Compound & Case & Method & ¹⁷O principal hyperfine coupling constant (smallest in magnitude) [MHz] & ¹⁷O A-tensor eigenvalue of intermediate magnitude [MHz] & Principal component of A(¹⁷O) with the largest absolute value [MHz] & Core-polarisation term of the isotropic ¹⁷O HFCC [MHz] \\
\hline
corundum (aluminium oxide) & substitutional Ca on the Al site, charge 0, spin 1/2, about C1 symmetry, nucleus: O with 4 Al at 1.84 to 1.98 Å, 4.92 Å from the atom with the most spin & HSE06 & 0.71 & 0.76 & -10.9 & 3.04 \\